Simulation summary

We ran vdW-DF3-opt1 on substitutional beryllium on the indium site (Be(In)) in zinc-blende InP (1-in-16 replacement) and found that its theoretical widest band gap in the vicinity of the Fermi level is 0.696 eV and its theoretical energy gap between occupied and unoccupied states is 0.000 eV. In experiments on undoped InP (zincblende, F-43m), the band gap is 1.34 eV (300 K, direct). We ran PBEsol on Al2TiSrBa2O9 (P-3m1) and found that its formation enthalpy is -2.88 eV per atom. We ran r2SCAN on V8Mo3WNi4 (I4/mmm) and found that its D_calc is 8.800 g/cm^3, its average nearest-neighbor distance is 2.573 Å, its unit-cell edge length a is 8.233 Å, its lattice parameter c is 6.202 Å, its average distance d_avg from Mo to the 14 nearest atoms is 2.747 Å and its average distance d_avg from W to the 14 nearest atoms is 2.748 Å. We ran r2SCAN on the (010) surface of LiC2HO2 (P-1) (9.4 Å film) and found that its ionization potential is 6.62 eV. When substitutional germanium on the aluminum site (Ge(Al)) in AlZn3 (I4/mmm) (1-in-8 replacement) is calculated with AM05 (remark: doubtful: it includes the strain energy of another functional's geometry), the substitutional energy is 0.29 eV. When Al5Co2 (P63/mmc) is calculated with TASK (remark: doubtful: the average over energy may be far from the value at the Fermi level itself, and can even change the other way), the density of states within about 0.4 eV of the Fermi energy is 0.229 states/eV per atom. When substitutional sulfur on the nitrogen site (S(N)) in Ga7N3As4 (R3) (1-in-6 replacement) is calculated with HSE06, the substitutional energy is -0.02 eV. We ran HSE06 on Nb substituting for Sn in Mg3CdSn2O8 (C2/m) (1 in 4) (remark: doubtful: differences from other cells or methods may come from unequal k-meshes, smearings or other settings) and found that its maximum local spin moment is 0.551 μ_B. When substitutional hafnium on the zirconium site (Hf(Zr)) in Zr3Y5N8 (R-3m) (1-in-6 replacement) is calculated with PET-OMat-S (machine-learned potential), the substitutional energy is -0.09 eV. When the (11-20) surface of Ca2BaBr6 (P-31m) (film thickness 7.4 Å) is calculated with r²SCAN+D3(BJ)+SOC, the ionization potential is 7.09 eV. We ran LAK on a neutral O interstitial in Nb4Cr4CN3 (Amm2) (24-atom cell) and found that its density of states within about 0.4 eV of the Fermi energy is 0.335 states/eV per atom. We ran HSE06+D3 on As2OSeS (C2/m) and found that its V/N is 20.2 Å³/atom. When substitutional germanium on the arsenic site (Ge(As)) (site 4 of 6) in ordered GaP0.125As0.75Sb0.125 (Cm) (16.7% Ge-doped) is calculated with HSE06, the theoretical widest band gap in the vicinity of the Fermi level is 0.217 eV and the theoretical energy gap between occupied and unoccupied states is 0.000 eV. When the (0001) surface of Zn2Co3Ge2 (R-3m) (film thickness 12.9 Å) is calculated with r2SCAN, the density of states within about 0.2 eV of the Fermi energy is 0.562 states/eV per atom. We ran PBEsol on Ru substituting for Ti in tetragonal PbTiO3 (P4mm) (1 in 8) and found that its total magnetization of the cell is 2 μ_B and its maximum local spin moment is 1.016 μ_B. When Ru substituting for V in paramontroseite VO2 (Pnma) (12.5% Ru) is calculated with HSE06 (remark: doubtful), the total magnetization of the cell is 5 μ_B and the maximum local spin moment is 1.062 μ_B.